According to r2SCAN+rVV10 with HSE06 band edges, a Li substitutional on Mg in MgBeSn₂As₄ (I-4, no. 82) (remark: further charges may be stable) has an ε(0/−) − E_v of 0.07 eV and an E_c − ε(0/−) of 1.20 eV. At the HSE level, a Na substitutional on Ca in CaF₂ (Fm-3m, no. 225) (remark: further charges may be stable) shows an ε(2+/+) − E_v of 0.15 eV, an E_c − ε(2+/+) of 9.30 eV, an ε(+/0) − E_v of 0.26 eV, an E_c − ε(+/0) of 9.19 eV, an ε(0/−) − E_v of 1.22 eV and an E_c − ε(0/−) of 8.23 eV. According to HSE, a F substitutional on S in PdGeS₃ (C2/m, no. 12) (Wyckoff position 4i (0.13, 0, 0.97)) has an ε(+/0) − E_v of 1.49 eV, an E_c − ε(+/0) of 0.73 eV, an ε(0/−) − E_v of 1.62 eV and an E_c − ε(0/−) of 0.61 eV. At the r2SCAN+rVV10 with HSE06 band edges level, Cl on S's site in AuPS4 (P-1) (site 2i at 0.33 0.97 0.83) shows an ε(+/0) − E_v of 0.58 eV, an E_c − ε(+/0) of 1.29 eV, an ε(0/−) − E_v of 1.44 eV and an E_c − ε(0/−) of 0.43 eV. According to HSE, a Eu substitutional on Ba in Ba₃NF₃ (P2₁/m, no. 11) (at (0.08, 0.25, 0.37) on a 2e lattice site) has an ε(+/0) − E_v of 1.38 eV and an E_c − ε(+/0) of 0.89 eV. At the r2SCAN with HSE06 band edges level, an O self-interstitial in SmOF (R-3m, no. 166) (remark: 4f levels left out) shows an ε(2+/+) − E_v of 0.79 eV, an E_c − ε(2+/+) of 5.45 eV, an ε(+/0) − E_v of 0.95 eV, an E_c − ε(+/0) of 5.29 eV, an ε(0/−) − E_v of 2.39 eV and an E_c − ε(0/−) of 3.85 eV. According to DD-RSH-CAM, a Ni substitutional on Ta in Ag₂Ta₄O₁₁ (R-3c, no. 167) (6b position, fractional coordinates 0, 0, 0) has an ε(0/3−) − E_v of 0.90 eV and an E_c − ε(0/3−) of 4.20 eV. At the HSE level, a F self-interstitial in RhSF (P3m1, no. 156) shows an ε(+/−) − E_v of 1.31 eV and an E_c − ε(+/−) of 0.73 eV.